First-principles data

Within r2SCAN, SnPbAuBr7 [P1] (remark: doubtful) is found to have a harmonic average of the effective mass of holes over crystal directions of 1.218 m_e.
TlRbHgTe [F-43m] was studied in TASK, where its harmonic average of the effective mass of holes over crystal directions equals 1.513 m_e and its median optical transition energy equals 3.812 eV.
Within SG4, CsKAu2F8 [Imm2] is found to have a harmonic average of the effective mass of holes over crystal directions of 3.293 m_e.
tetragonal Ba2Ca3Bi2O2 [P-4m2, #115] was studied in PBEsol, where its harmonic average of the effective mass of holes over crystal directions equals 0.191 m_e and its max. Γ phonon freq. (computed cell) equals 420.2 cm⁻¹.
Within PBEsol, tetragonal BaSr2Zr3O9 [P4/mmm, #123] (remark: doubtful) is found to have a harmonic average of the effective mass of holes over crystal directions of 1.301 m_e.
Within HSE06, cubic InPO4 (indium phosphate) [F-43m, #216] (remark: doubtful) is found to have a harmonic average of the effective mass of holes over crystal directions of 4.043 m_e.
Within PBEsol, K5AuBi2 [R-3m] (remark: doubtful) is found to have a harmonic average of the effective mass of holes over crystal directions of 0.672 m_e.
Within PBEsol, tetragonal KNaS [P4/nmm, #129] is found to have a harmonic average of the effective mass of holes over crystal directions of 2.593 m_e, an isotropic shear modulus μ (Hill approximation) of 12.71 GPa, a Hill-averaged Young's modulus of 32.38 GPa, a ν_H of 0.274 and a v_L (polycrystal) of 4.641 km/s.
LiAgB2Se4 [I-4] was studied in r2SCAN, where its harmonic average of the effective mass of holes over crystal directions equals 0.915 m_e.
Within PBEsol, monoclinic La4O2Te3S [Cm, #8] is found to have a harmonic average of the effective mass of holes over crystal directions of 0.443 m_e, an isotropic shear modulus μ (Hill approximation) of 21.81 GPa, a Hill-averaged Young's modulus of 58.96 GPa, a max. Γ phonon freq. (computed cell) of 417.8 cm⁻¹, an excess enthalpy over a mechanical mixture of Ibam La2OS2 and Ibam La2OTe2 of 39.18 meV/atom and a ν_H of 0.351.
hexagonal CsScO2 [P63/mmc, #194] was studied in r2SCAN, where its harmonic average of the effective mass of holes over crystal directions equals 1.148 m_e, its isotropic shear modulus μ (Hill approximation) equals 54.70 GPa, its Hill-averaged Young's modulus equals 139.3 GPa, its second-order elastic constant C11 equals 223.0 GPa and its second-order elastic constant C12 equals 71.49 GPa.
triclinic NaAgIn2Se3Te [P1, #1] was studied in PBEsol, where its harmonic average of the effective mass of holes over crystal directions equals 0.216 m_e, its isotropic shear modulus μ (Hill approximation) equals 9.70 GPa, its Hill-averaged Young's modulus equals 26.13 GPa, its max. Γ phonon freq. (computed cell) equals 214.1 cm⁻¹, its ν_H equals 0.347 and its v_L (polycrystal) equals 2.868 km/s.
rhombohedral Ge7S5SeTe [R3m, #160] was studied in PBEsol (remark: doubtful: the gap is so narrow that the bands may be inverted), where its harmonic average of the effective mass of holes over crystal directions equals 0.399 m_e.
Within revTPSS, FeSeS [Pmn21] is found to have a harmonic average of the effective mass of holes over crystal directions of 0.726 m_e.
Within HSEsol, monoclinic AgSeO3 [P21/m, #11] (remark: doubtful) is found to have a harmonic average of the effective mass of holes over crystal directions of 2.503 m_e.
Within PBEsol, tetragonal Ba6ZrSe6S2 [I4/mmm, #139] is found to have a harmonic average of the effective mass of holes over crystal directions of 0.645 m_e, an isotropic shear modulus μ (Hill approximation) of 22.27 GPa, a Hill-averaged Young's modulus of 56.22 GPa, a max. Γ phonon freq. (computed cell) of 242.9 cm⁻¹, an excess enthalpy over a mechanical mixture of Fm-3m Ba6ZrS8 and Fm-3m Ba6ZrSe8 of 8.612 meV/atom and a ν_H of 0.262.
Within r2SCAN, trigonal Cd5PbS4Se2 [P3m1, #156] is found to have a harmonic average of the effective mass of holes over crystal directions of 0.489 m_e.
RbInPH [P63mc] was studied in r²SCAN+D3(BJ), where its harmonic average of the effective mass of holes over crystal directions equals 0.293 m_e.
filled beta-cristobalite-type CsTaN2 was studied in N12-SX (remark: doubtful), where its harmonic average of the effective mass of holes over crystal directions equals 0.530 m_e.
Within PBEsol, tetragonal YGaO2Se [P4mm, #99] (remark: doubtful) is found to have a harmonic average of the effective mass of holes over crystal directions of 0.584 m_e.
Within TM, trigonal RbFeO6Cl [P312, #149] is found to have a harmonic average of the effective mass of holes over crystal directions of 1.950 m_e and a largest on-site spin moment of 1.623 μ_B.
rhombohedral ordered Ga0.25Al0.75Sb0.75As0.25 [R3m, #160] was studied in PBEsol (remark: doubtful: the gap is so narrow that the bands may be inverted), where its harmonic average of the effective mass of holes over crystal directions equals 0.108 m_e.
monoclinic ScYTa2O8 [P2, #3] was studied in N12 (remark: doubtful), where its harmonic average of the effective mass of holes over crystal directions equals 3.036 m_e.
Within r2SCAN, monoclinic BaSrGeSe4 [Pm, #6] is found to have a harmonic average of the effective mass of holes over crystal directions of 0.497 m_e and a max. Γ phonon freq. (computed cell) of 297.2 cm⁻¹.
Within LDA (VWN), MgGeN2 [P3m1] (remark: doubtful: the gap is so narrow that the bands may be inverted) is found to have a harmonic average of the effective mass of holes over crystal directions of 0.415 m_e.
Within PBEsol, K2Mg2PSb [P4mm] (remark: doubtful) is found to have a harmonic average of the effective mass of holes over crystal directions of 0.555 m_e.
cubic Pb2AlTaO6 [Fm-3m, #225] was studied in LDA, where its harmonic average of the effective mass of holes over crystal directions equals 0.418 m_e.
In4Se3S3 [Cm] was studied in optB88-vdW (remark: doubtful), where its harmonic average of the effective mass of holes over crystal directions equals 0.693 m_e.
Ga2AlBAs4 [P-42m] was studied in PBEsol, where its harmonic average of the effective mass of holes over crystal directions equals 0.165 m_e, its isotropic shear modulus μ (Hill approximation) equals 50.87 GPa, its Hill-averaged Young's modulus equals 126.5 GPa, its second-order elastic constant C11 equals 134.5 GPa and its second-order elastic constant C12 equals 57.58 GPa.
Within SCAN+rVV10, tetragonal BaCdTe2 [I-4m2, #119] is found to have a harmonic average of the effective mass of holes over crystal directions of 0.266 m_e.
Within r2SCAN, monoclinic Pb6SeTe5 [C2/m, #12] (remark: doubtful) is found to have a harmonic average of the effective mass of holes over crystal directions of 0.127 m_e.
Within r2SCAN, orthorhombic Ga3BP3As [Amm2, #38] is found to have a harmonic average of the effective mass of holes over crystal directions of 0.213 m_e.